crystal	symmetry	system	theory	remark	result
InCa3N3	No. 176	-	r2SCAN	without LO-TO splitting	top optical phonon 581 cm-1
CdAg6	No. 148	-	r2SCAN	-	net moment 0.00 μB/atom
Pr2O2Se	P-3m1	-	r2SCAN+rVV10	4f moments left out	net moment 0.00 μB/atom
SnMnCdO4	No. 74	-	Boltzmann equation in r2SCAN+U	without scattering by electrons or spins	ratio of the best direction's lattice thermal conductivity to the worst's at 300 K by the Boltzmann equation in r2SCAN+U 1.37; lattice thermal conductivity in its worst direction at 300 K by the Boltzmann equation in r2SCAN+U 8.17 W/(m K); mean lattice thermal conductivity in r2SCAN+U at 300 K 9.30 W/(m K)
BeCd3Se4	No. 215	-	HSE06	-	lattice thermal conductivity along a at 300 K by the Boltzmann equation in HSE06 6.10 W/(m K); lattice thermal conductivity along b at 300 K by the Boltzmann equation in HSE06 6.10 W/(m K); lattice thermal conductivity along c at 300 K by the Boltzmann equation in HSE06 6.10 W/(m K); free path beyond which half of the heat is carried at 300 K by the Boltzmann equation in HSE06 78.8 nm; mean lattice thermal conductivity with one isotope of each element at 300 K by the Boltzmann equation in HSE06 6.33 W/(m K); share of the heat-carrying phonons' scattering that is by four-phonon collisions at 300 K by the Boltzmann equation in HSE06 17.6 %
SnCa3Te4	No. 166	(01-18)-oriented surface	r2SCAN+rVV10	-	ionization energy 4.48 eV
Ag2SiP2	I-42d	temperature: 300	Boltzmann equation in the hybrid HSE06	-	mean lattice thermal conductivity at 300 K by the Boltzmann equation in HSE06 1.17 W/(m K); lattice thermal conductivity in its worst direction at 300 K by the Boltzmann equation in HSE06 1.07 W/(m K); ratio of the best direction's lattice thermal conductivity to the worst's at 300 K by the Boltzmann equation in HSE06 1.13; mean width of the phonons, as a share of their frequency, at 300 K by the Boltzmann equation in HSE06 5.76 %; share of the lattice thermal conductivity that is tunnelling between modes at 300 K by the Boltzmann equation in HSE06 11.76 %
Sc2GeTe4	R-3m	-	r2SCAN+rVV10	-	bulk modulus 34 GPa
CoPd2	Immm	-	r2SCAN	-	shear modulus 60 GPa; Young's modulus 160 GPa
LaPdSn	Pnma	-	PBEsol	-	density 8.53 g/cm³; energy above competing phases 28 meV/atom; states at Fermi level 0.89 per eV per atom
GaZr4C2	No. 63	-	r2SCAN	-	resistivity at 300 K of a square wire 8 nm wide in r2SCAN, with any correction for spin-orbit coupling 33.2 μΩ cm; Drude lifetime of the electrons at 300 K in r2SCAN, with any correction for spin-orbit coupling 11.2 fs; phonon-limited resistivity at 77 K by Ziman's formula in r2SCAN, with any correction for spin-orbit coupling 4.31 μΩ cm; plasma energy in r2SCAN, with any correction for spin-orbit coupling 3.40 eV; rise of the phonon-limited resistivity with temperature at 300 K in r2SCAN, with any correction for spin-orbit coupling 0.410 % per K; ratio of the highest to the lowest resistivity by direction in r2SCAN, with any correction for spin-orbit coupling 2.73
rhombohedral YOF	R-3m	-	HSE06	-	lattice thermal conductivity in its best direction at 300 K by the Boltzmann equation in HSE06 7.04 W/(m K)